First-principles data

According to LAK on r²SCAN geometries, a Zn atom (neighbours O at 1.90, 2.02, 2.04 and 2.32 Å; H at 1.78 Å; nearest metal Zn at 2.93 Å; 1.78 Å from the defect) at an O vacancy holding two H (charge +1; as two H on metals; the missing O was bonded to 2 In, 1 Ga and 1 Zn; nearest metals Ga at 2.1 Å, In at 2.2 Å, Zn at 2.3 Å, In at 2.5 Å and Zn at 3.2 Å) in a-InGaZnO₄ (remark: a learned potential made the glass; the structure isn't a minimum in HSE06; the isotropic part lacks core polarization; this form is never the stable one in HSE06) has a zinc-67 isotropic hyperfine constant of -32.5 MHz, a ⁶⁷Zn hyperfine principal value (smallest in magnitude) of -17.3 MHz, an intermediate-magnitude principal value of the ⁶⁷Zn hyperfine tensor of -35.0 MHz and a ⁶⁷Zn hyperfine coupling A_zz (largest-magnitude principal value) of -45.2 MHz.
According to r2SCAN meta-GGA, V_O near the interface of m-ZrO₂ (001) over amorphous SiO₂ (distance from interface 1 into m-ZrO₂: 1.5 Å, site bonded to 3 zirconium atoms) (remark: one site in one model; shallow levels aren't counted; includes a wider rearrangement of the stack) has a q_stable at E_F = E_VBM of monoclinic ZrO₂ of 2 e and an equilibrium charge state q for E_F at the monoclinic ZrO₂ CBM of 0.00 e.
At the rev-vdW-DF2 level, Ag in place of one Ni atom 4.2 Å below the Al/Ni-terminated NiAl(110) surface (remark: this method missed its lab check on pure metals) shows a ΔE for host + Ag(s) → host with Ag replacing one Ni + Ni(s, ferromagnetic) of 1.71 eV.
According to HSE06 (relaxed in HSE06), the N_O defect in a-In-Ga-Zn-O with a cation ratio of In:Ga:Zn = 1:1:2 (O site whose first coordination shell was Zn, Zn, In and Ga at 1.94, 2.00, 2.12 and 2.14 Å, respectively) (remark: a learned potential made the glass; not checked against measurements, and a related check on crystals missed; one site in one model) has a U_eff of 0.03 eV.